Computed values

With DFT-r2SCAN, we obtain for C in the Si(001) surface at a strain of +2.4% and Sb chemical potential Δμ = −0.48 eV a surface energy per unit area of 0.770 J/m2, a clearing chemical potential of -1.13 eV, an averaged surface stress of 0.0793 N/m and a distance to the nearest phase boundary of 0.61 eV.
With DFT-r2SCAN, we obtain for Si in the Ge(001) surface at a strain of +1% and Te chemical potential Δμ = −0.08 eV a surface energy per unit area of 0.232 J/m2, a clearing chemical potential of -0.914 eV, a distance to the nearest phase boundary of 0.83 eV and an energy change upon segregation ΔE_seg of -0.111 eV.